Computed values

With DFT-PBE, we obtain for BaSrTi2O6 (P4mm, #99) ((001)-plane biaxial strain: +1.6%) a strain energy of 5.282 meV per atom and an average in-plane stress (tensile positive) of 4.179 GPa.
Calculations on Pt2GeSi (Pmc21, #26) (ε_[010] = -0.75%, uniaxial) with MACE-MPA-0 (machine-learned potential) yield a strain energy of 0.394 meV per atom and a uniaxial stress (tension positive) of -1.025 GPa.
With SevenNet-l3i5 (machine-learned potential), we obtain for BeZnO2 (Pmn21, #31) ((001)-plane biaxial strain: -2%) a strain energy of 7.742 meV per atom and an average in-plane stress (tensile positive) of -6.816 GPa.
With DFT-r2SCAN, we obtain for skutterudite CoSb3 (ε_[111] = +1.5%, uniaxial) a strain energy of 2.268 meV per atom and a uniaxial stress (tension positive) of 2.122 GPa.
With PET-OMat-S (machine-learned potential), we obtain for HfVTi2O8 (Cmm2, #35) ((100)-plane biaxial strain: -0.5%) a strain energy of 0.896 meV per atom and an average in-plane stress (tensile positive) of -2.649 GPa.
With revPBE+D3(BJ), we obtain for 2H-SnS2 (P-3m1) (+2% uniaxial strain along [1-100]) a strain energy of 3.042 meV per atom and a uniaxial stress (tension positive) of 2.291 GPa.
With GFN1-xTB (tight binding), we obtain for 4H-SiC ((0001)-plane biaxial strain: +0.8%) a strain energy of 2.189 meV per atom and an average in-plane stress (tensile positive) of 3.824 GPa.
Calculations on Fe5Co2Pt2Ni (P4/mmm) (-2% uniaxial strain along [110]) with SevenNet-l3i5 (machine-learned potential) (remark: doubtful: it relaxed to a cell whose proportions differ from the given one's by over 8%) yield a strain energy of 0.921 meV per atom and a uniaxial stress (tension positive) of -1.226 GPa.
Calculations on ZnCdW2O8 (P2, #3) (ε_[100] = -1.6%, uniaxial) with DFT-PBE yield a strain energy of 1.332 meV per atom and a uniaxial stress (tension positive) of -1.979 GPa.
With SevenNet-l3i5 (machine-learned potential), we obtain for GeSi2 (C2/m, #12) (ε_[100] = +1.5%, uniaxial) a strain energy of 1.594 meV per atom and a uniaxial stress (tension positive) of 1.591 GPa.
Calculations on CdHgSe2 (P-4m2, #115) (+1% biaxial strain in (001), no Poisson relaxation) with WC yield a strain energy of 1.953 meV per atom and an average in-plane stress (tensile positive) of 1.043 GPa.
Calculations on zinc-blende CdSe (F-43m) (+0.75% shear strain between [001] and [110]) with Stillinger-Weber (force field) yield a strain energy of 0.174 meV per atom and a τ_shear of 0.268 GPa.
Calculations on In3GaN4 (P3m1, #156) ((10-10)-plane biaxial strain: +1.2%) with GFN1-xTB (tight binding) yield a strain energy of 2.031 meV per atom and an average in-plane stress (tensile positive) of 1.662 GPa.
Calculations on ZrTi3O8 (P2/m, #10) ((010)-plane biaxial strain: -2%) with DFT-r2SCAN yield a strain energy of 10.71 meV per atom and an average in-plane stress (tensile positive) of -7.985 GPa.
With BKS (force field), we obtain for alpha-quartz SiO2 ((0001)-plane biaxial strain: -1%) a strain energy of 0.753 meV per atom and an average in-plane stress (tensile positive) of -0.923 GPa.
Calculations on B2 CoFe (Pm-3m, #221) (+2% biaxial strain in (001), no Poisson relaxation) with SevenNet-l3i5 (machine-learned potential) yield a strain energy of 5.396 meV per atom and an average in-plane stress (tensile positive) of 4.335 GPa.